Simulation summary

Compound, Symmetry, Case, Functional, Result
TiMo₃Te₈, Cm, "neutral point defect Ti_Mo (site 2 of 2), 24 atoms/cell", DFT (LDA), electronic DOS in a window of about ±0.4 eV centered on the Fermi energy 0.486 states/eV per atom
TiWRu₃Co₃, P4mm, "point defect Mo_Ti, on 1 of 4 sublattice sites", DFT-r2SCAN, electronic DOS in a window of about ±0.4 eV centered on the Fermi energy 0.980 states/eV per atom
ZrSSe, Pmn2₁, "nanosheet, 2 ML", HSE06+D3, ⟨d_NN⟩ 2.593 Å; vertical height h between the lowest and highest atoms 9.504 Å; mean interlayer distance 6.317 Å
Sn₅Ge₂Si₅, Pm, -, DFT-PBEsol, formation energy from the elements 0.1 eV per atom